First-principles data

20 µm of 2H-AlGaN2, doped to 3.7e15 cm⁻³ | VASP (mBJ) | electrical breakdown voltage 8040 V | peak breakdown field 4.78 MV/cm | tunneling current density at breakdown (log10) -9.09 A/cm² | threshold energy for hole-initiated impact ionization 5.68 eV
0.5-µm-thick GaAs layer doped at 1 × 10¹⁵ cm⁻³ | diode avalanche simulation with ionisation coefficients from HSE06-matched PBE bands and PBE phonons | electrical breakdown voltage 17.1 V
Al3GaN4 (2H polytype, 20 µm layer, dopant conc. 4E+15 cm⁻³) | Quantum ESPRESSO (PBE) | electrical breakdown voltage 5660 V | tunneling current density at breakdown (log10) -7.84 A/cm² | electric field for an electron ionisation coefficient of 10⁴ cm⁻¹ 5.21 MV/cm | threshold energy for hole-initiated impact ionization 4.50 eV